DFT results

[optB88-vdW//r2SCAN+rVV10] clean (100) surface of TiN, reaction Ru(chd)(CO)3 → Ru(chd)(CO)2* + CO* (Ru(chd)(CO)3 = tricarbonyl(1,3-cyclohexadiene)ruthenium) at a full inhibitor layer of aniline (bound by aniline → C6H6N* + ½ H2; 4.5 per nm²), less one molecule per cell,, 1.78 nm² cell (remark: not checked against measurements): ΔE, separated reactants → adsorbed products = 0.00 eV
[r2SCAN+rVV10] amorphous SiO2 with 4.1 OH/nm², reaction O-H* + Mo(NMe2)4 → O-Mo(NMe2)3* + HNMe2 (Mo(NMe2)4 = tetrakis(dimethylamido)molybdenum) at a full inhibitor layer of bis(dimethylamino)dimethylsilane (bound by SiMe2(NMe2)2 + H* → SiC4H12N* + C2H7N; 2.1 per nm²), less one molecule per cell,, 1.45 nm² cell (remark: one patch of a glass that a learned potential made; the reference layer relaxed to a lower form; the slab has a lower form): transition-state H–N distance (reacting atoms) = 1.38 angstrom, transition-state Mo–O distance (reacting atoms) = 2.75 angstrom, transition-state O–H distance (reacting atoms) = 1.12 angstrom, transition-state Mo–N distance (reacting atoms) = 2.06 angstrom
[transition-state theory on optB88-vdW//r2SCAN+rVV10] amorphous HfO2 with 6.7 OH/nm², reaction O-[C6H12BO2]* + HfCl4 → O-HfCl3* + [C6H12BO2]Cl at a full inhibitor layer of pinacolborane (bound by HBpin + H* → BC6H12O2* + H2; 3.3 per nm²), 1.19 nm² cell, gas at 10 Pa (remark: not checked against measurements; a surface atom is drawn up, over an unknown barrier; an unconfirmed saddle; includes a rearrangement of the surface; one patch of a glass that a learned potential made; other bonds change too; the top may be a constrained point on the way into the layer; with estimated vibrations): Arrhenius activation energy of the reaction from the adsorbed state at 250 °C = 1.50 eV, log10 of the rate constant from the adsorbed state in s⁻¹ at 250 °C = -3.1, decadic logarithm of the reverse reaction rate constant, k in s⁻¹, at 250 °C = 2.1, log10 of the reaction probability per surface collision at 250 °C = -15.0
[transition-state theory on rev-vdW-DF2//r2SCAN+rVV10] bare Cu(100), MoCl5 adsorbed, 1.01 nm² cell, gas at 10 Pa (remark: this method missed its lab check on desorption): base-10 logarithm of the equilibrium fractional coverage of the intact adsorbate at 250 °C, without reactions = 0.0
[rev-vdW-DF2//r2SCAN+rVV10] pristine Ru(0001), reaction [C8H18O3P]* + Ru(tmm)(CO)3 → [C8H18O3P]Ru(tmm)(CO)2* + CO (Ru(tmm)(CO)3 = tricarbonyl(trimethylenemethane)ruthenium) at a full inhibitor layer of octylphosphonic acid (bound by OctPO3H2 → PC8H18O3* + ½ H2; 5.7 per nm²), less one molecule per cell,, 1.57 nm² cell (remark: not checked against measurements; from a constrained structure, not a true saddle; the reference layer relaxed to a lower form): E_TS relative to the separated reactants = 4.44 eV, reaction barrier from the adsorbed state = 4.99 eV
[r2SCAN+rVV10] pristine W(110), reaction Hf(NMe2)4 → C8H23HfN4* + H* (by C-H scission; Hf(NMe2)4 = tetrakis(dimethylamido)hafnium) at a full inhibitor layer of benzenethiol (bound by PhSH → C6H5S* + ½ H2; 2.0 per nm²), less one molecule per cell,, 1.48 nm² cell: partial charge of the reacting W atom at the transition state from Bader analysis = 0.29 e, partial charge of the reacting C atom at the transition state from Bader analysis = 0.12 e, partial charge of the reacting H atom at the transition state from Bader analysis = -0.18 e
[HSE06-D3(BJ)//r2SCAN+rVV10] amorphous Al2O3 with 7.2 OH per nm², reaction [C8H19O3P]* + Mo(CO)6 → [C8H19O3P]Mo(CO)5* + CO at a full inhibitor layer of octylphosphonic acid (bound by OctPO3H2 → OctPO3H2*; 4.5 per nm²), 1.11 nm² cell (remark: not checked against measurements; from a constrained structure, not a true saddle; one patch of a glass that a learned potential made; the reference layer relaxed to a lower form; the slab has a lower form): E_TS relative to the separated reactants = 5.04 eV, reaction barrier from the adsorbed state = 5.58 eV
[transition-state theory on rev-vdW-DF2//r2SCAN+rVV10] pristine Mo(110), reaction MoCl5 → MoCl4* + Cl* at a full inhibitor layer of pinacolborane (bound by HBpin → BC6H12O2* + ½ H2; 2.6 per nm²), less one molecule per cell,, 1.54 nm² cell, gas at 10 Pa (remark: not checked against measurements; an upper limit; its electronic state is in doubt; other bonds change too; with estimated vibrations): log10 of the site-normalised net rate (s⁻¹) at 250 °C, parallel reactions not considered = 4.1, log10 of the site-normalised net rate (s⁻¹) at 400 °C, parallel reactions not considered = 4.1, log10 of the site-normalised net rate (s⁻¹) at 550 °C, parallel reactions not considered = 4.0
[rev-vdW-DF2//r2SCAN+rVV10] amorphous MoO3 with 4.1 × 10¹⁴ OH/cm² (model of Mo native oxide), reaction Ru(EtCp)2 → C14H17Ru* + H* (by C-H scission; Ru(EtCp)2 = bis(ethylcyclopentadienyl)ruthenium) at a full inhibitor layer of aniline (bound by aniline + OH* → C6H6N* + H2O; 2.7 per nm²), 1.46 nm² cell (remark: not checked against measurements; from a constrained structure, not a true saddle; one patch of a glass that a learned potential made): E_TS relative to the separated reactants = 0.71 eV, reaction barrier from the adsorbed state = 1.54 eV, ΔE_TS = E_TS(with inhibitor) − E_TS(without inhibitor), best site on each surface = 0.46 eV
[transition-state theory on rev-vdW-DF2//r2SCAN+rVV10] amorphous Si3N4 with 4.3 NH2 and 4.3 NH per nm², carrying the product of N-H* + MoO2(acac)2 → N-MoO2(acac)* + Hacac, H2 adsorbed, 2.33 nm² cell (remark: not checked against measurements; one patch of a glass that a learned potential made; the precursor's own reaction is doubtful; the reference surface relaxed to a lower form; the slab has a lower form): 150 °C rate constant for desorption as the intact molecule, as log10(k/s⁻¹) = 12.7, 250 °C rate constant for desorption as the intact molecule, as log10(k/s⁻¹) = 12.7, 350 °C rate constant for desorption as the intact molecule, as log10(k/s⁻¹) = 12.6, 450 °C rate constant for desorption as the intact molecule, as log10(k/s⁻¹) = 12.6
[transition-state theory on HSE06-D3(BJ)//r2SCAN+rVV10] Si0.5Ge0.5(100) with Si-OH and Ge-H on every dimer, zigzagging between the two sides of the row, bis(ethylcyclopentadienyl)ruthenium adsorbed on a full inhibitor layer of (dimethylamino)trimethylsilane (bound by SiMe3(NMe2) + H* → SiC3H9* + C2H7N; 3.3 per nm²), less one molecule per cell,, 1.22 nm² cell (remark: not checked against measurements; one random arrangement of the alloy; with estimated vibrations): activation energy of non-dissociative desorption at 250 °C (Arrhenius) = 0.88 eV, 150 °C rate constant for desorption as the intact molecule, as log10(k/s⁻¹) = 7.7, 250 °C rate constant for desorption as the intact molecule, as log10(k/s⁻¹) = 9.8, 350 °C rate constant for desorption as the intact molecule, as log10(k/s⁻¹) = 11.1